Simulation summary

According to r²SCAN, a S-for-As substitution (site 1 of 4) in CdAl4As4Se in R3m, #160 (1 in 16) has a ΔE_sub of 0.43 eV.

At the GGA-PBEsol level, an Al-for-Ga substitution (site 1 of 2) in AgGa2Se4 in I-4, #82 (1 in 10) shows a ΔE_sub of -0.55 eV.

At the r2SCAN+SOC level, an Al-for-Cd substitution in CdCN2 in R-3m, #166 (1 in 8) (remark: doubtful: it includes the strain energy of another functional's geometry) shows a ΔE_sub of -1.00 eV.

According to r²SCAN, a Sr-for-In substitution in cubic In2Ge2O7 (1 in 8) has a ΔE_sub of -0.88 eV.

At the GGA-PBEsol level, a Ga-for-Ni substitution in NiCo2S4 in I4_1/amd, #141 (1 in 4) shows a ΔE_sub of 0.20 eV.

According to HSE, an Au-for-Ge substitution in Y5Ge3 in P6_3/mcm, #193 (1 in 12) (remark: doubtful: it includes the strain energy of another functional's geometry) has a ΔE_sub of 1.06 eV.

At the GGA-PBEsol level, Cu substituting for Ag in SrAgAl6 in P4/mmm (1 in 4) shows a ΔE_sub of -0.32 eV.

At the rev-vdW-DF2 level, a Cd-for-Sn substitution (4-fold site) in Ba2Pd4Sn3Bi in P-4m2, #115 (1 in 9) (remark: doubtful: it includes the strain energy of another functional's geometry) shows a ΔE_sub of 0.16 eV.